Simulation summary

Q: What does r²SCAN+D3(BJ) give for Cu2O4P2Te2Y (I4/mmm)?
A: The mean density of states in a window of roughly ±0.4 eV centred on EF is 0.233 states/eV per atom.

Q: What does GGA-PBEsol give for Hf4Rh4Sb3As (P-43m) (remark: without LO-TO splitting)?
A: The ω_max(Γ) is 215 cm^-1.

Q: What does revTPSS give for BrCa3Cl2Sb (P4/mmm)?
A: The E_f is -1.89 eV per atom.

Q: What does B3LYP give for F6NiSn2 (P-3) (spins alternating (0001) planes)?
A: The largest local spin magnetic moment μ_spin is 1.770 μB.

Task: estimate the BEEF-vdW result for AgCl6Mo (R-3).
Answer: net magnetic moment μ 0.12 μB/atom

Task: estimate the r2SCAN meta-GGA result for Ge2Si (P-62m).
Answer: crystal density 5.370 g/cc, average nearest-neighbour interatomic distance 2.683 Å, a-axis lattice constant 7.091 Å, c lattice constant 3.693 Å and average distance from the Ge site to its first coordination shell 2.890 Å

Q: What does GW (G0W0@PBEsol) give for MgS6Zn5 (C222) (-3% uniaxial strain along [001])?
A: The calculated Eg^dir is 3.403 eV and the median of the optical transition energies is 7.555 eV.

Task: estimate the GGA-PBEsol result for FePt5 (Cmmm) (spins alternating (110) planes).
Answer: crystal density 19.64 g/cc and average nearest-neighbour interatomic distance 2.699 Å

Q: What does rev-vdW-DF2 give for CGaRe2 (P-6m2) (remark: doubtful: it includes the strain energy of another functional's geometry)?
A: The total-energy difference E − E_P63/mmc is -152.9 meV/atom.

Task: estimate the GGA-PBEsol result for ordered KSn2Se0.5S3.5 (P1) (+3% biaxial strain in the (010) plane) (remark: doubtful).
Answer: directional harmonic mean hole mass ⟨1/mh*⟩⁻¹ 2.689 m_0

Q: What does DFT-LDA give for ordered In0.375Ga0.5Al0.125P (Pm) (+6.75% shear strain between [100] and [010])?
A: The directional harmonic mean hole mass ⟨1/mh*⟩⁻¹ is 0.186 m_0.

Q: What does PET-OMat-S (machine-learned potential) give for Ga5NiPdSr (Imm2) (+6.75% shear strain between [100] and [001])?
A: The elastic strain energy is 7.885 meV/atom and the σ_shear is 2.027 GPa.

Q: What does r2SCAN meta-GGA give for NbPd2 (Immm) (+3% uniaxial strain along [100])?
A: The V/N is 15.7 Å3/atom.

Q: What does HSE06+D3(BJ) give for AsPPo3 (P2/c) (+2.25% biaxial strain in the (100) plane, other dimensions held)?
A: The calculated band gap Eg is 0.00 eV.

Q: What does GGA-PBEsol give for CuBiO2 (Immm)?
A: The E_f is -0.91 eV per atom.

Q: What does BEEF-vdW give for TiVS3Se (Pm)?
A: The mean density of states in a window of roughly ±0.2 eV centred on EF is 0.472 states/eV per atom, the spin polarisation in the vicinity of the Fermi level is 73.22 % and the largest local spin magnetic moment μ_spin is 1.037 μB.